Calculated properties

According to r²SCAN, a neutral W vacancy in W2Ni3Si (space group P63/mmc) (36-atom cell) has a density of states within about 0.4 eV of the Fermi level of 0.846 states/eV per atom. At the PBEsol level, ZrMoN2 (space group P-6m2) shows a density of states within about 0.4 eV of the Fermi level of 0.516 states/eV per atom, a shear modulus (Hill average) of 137.4 GPa, a Young's modulus (Hill average) of 358.4 GPa, an elastic constant C11 of 489.4 GPa, an elastic constant C12 of 198.0 GPa and an elastic constant C13 of 231.9 GPa. At the PBE level, intermetallic Al<sub>3</sub>Zn (space group Pm-3m) (remark: doubtful) shows a density of states within about 0.4 eV of the Fermi level of 0.381 states/eV per atom. According to PBEsol, ordered AgCuZn<sub>0.25</sub>Cd<sub>0.75</sub> (space group Pmm2) has a density of states within about 0.4 eV of the Fermi level of 0.342 states/eV per atom. According to PBEsol, intermetallic ZnAg<sub>3</sub> (space group P6<sub>3</sub>/mmc) has a density of states within about 0.4 eV of the Fermi level of 0.271 states/eV per atom. According to optB88-vdW, tungsten mononitride (WN) (space group P6<sub>3</sub>mc) has a density of states within about 0.4 eV of the Fermi level of 0.659 states/eV per atom. At the PBEsol level, a palladium-on-cobalt substitution in L21 SnCo<sub>2</sub>Ti (1 in 16) shows a density of states within about 0.4 eV of the Fermi level of 0.604 states/eV per atom, a spin polarisation near the Fermi level of -1.87 %, a net spin moment of the cell of 14.74 μB and a largest spin moment on one atom of 1.040 μB. According to LAK, a neutral Cu interstitial in TaMoS4 (space group P-6m2) (24-atom cell) has a density of states within about 0.4 eV of the Fermi level of 0.268 states/eV per atom. At the PBE level, a scandium-on-titanium substitution in ordered Hf<sub>0.5</sub>Ti<sub>0.5</sub>GeSi (space group F222) (16.7% Sc) shows a density of states within about 0.4 eV of the Fermi level of 0.362 states/eV per atom. At the AM05 level, a neutral H interstitial in Li4Sr (space group P63/mmc) (30-atom cell) shows a density of states within about 0.4 eV of the Fermi level of 0.606 states/eV per atom. According to r²SCAN, an indium-on-iridium substitution in pyrite-type iridium dioxide (1 in 8) has a density of states within about 0.4 eV of the Fermi level of 0.588 states/eV per atom. According to PBEsol, a neutral carbon vacancy defect (next to 1 Nb and 5 Ta) in titanium tantalum niobium carbide (TiTa<sub>3</sub>Nb<sub>2</sub>C<sub>3</sub>) (space group Cm) (27-atom cell) has a density of states within about 0.4 eV of the Fermi level of 0.513 states/eV per atom.